Simulation summary

Formula & System & Functional & Remark & Result \\
\hline
(101) surface of α-cristobalite SiO2 with 4.9 Q³ silanols/nm² & band of the symmetric Si-O stretch of O bonded to C and Si (mixed with the motion of the slab's own bonds; the lower in wavenumber of 2 such; one mode per cell) at the reacting site after the step O-H* + SiPh(OMe)3 → O-SiPh(OMe)2* + MeOH, A_cell = 1.6 nm² & PBEsol & such values missed their lab check in r2SCAN+rVV10; the product may have lower forms; less sure, as it couples to atoms that were held & harmonic frequency 636 cm^-1 \\
gaseous CrOBr2 & name: dibromooxochromium & ωB97X-D3(BJ) & - & harmonic frequency ω_1 (of 6 modes, lowest first) 80 cm^-1; harmonic frequency ω_2 (of 6 modes, lowest first) 123 cm^-1; harmonic frequency ω_3 (of 6 modes, lowest first) 195 cm^-1; harmonic frequency ω_4 (of 6 modes, lowest first) 291 cm^-1; harmonic frequency ω_5 (of 6 modes, lowest first) 418 cm^-1; harmonic frequency ω_6 (of 6 modes, lowest first) 1149 cm^-1 \\
CH3NCH adsorbed on Ru/Si-terminated CsCl-type RuSi(110) & - & rev-vdW-DF2 & - & minimum adsorbate–surface C–Ru distance 2.06 Å; minimum adsorbate–surface N–Ru distance 2.13 Å; d_max(C-H) within the adsorbate 1.11 Å; d_max(C-N) within the adsorbate 1.46 Å \\
non-crystalline In–Ga–Zn oxide with [In]:[Ga]:[Zn] = 1:3:6 & O atom (neighbours Ga at 1.85 Å (which has 3 O), Zn at 2.02 Å (4 O), In at 2.18 Å (6 O); 3.07 Å from the defect) at an O vacancy (charge +1; the missing O was bonded to 1 In, 1 Ga and 2 Zn; nearest metals Ga at 1.9 Å, Zn at 2.0 Å, Zn at 2.3 Å, In at 2.8 Å and Ga at 3.5 Å) & r2SCAN & not checked against measurements; a learned potential made the glass; this form is never the stable one in HSE06 & A_iso(¹⁷O) -40.8 MHz; smallest-magnitude ¹⁷O A-tensor principal component -23.8 MHz; ¹⁷O hyperfine coupling Ayy (intermediate-magnitude principal value) -24.1 MHz; principal ¹⁷O hyperfine coupling constant of largest magnitude -74.7 MHz \\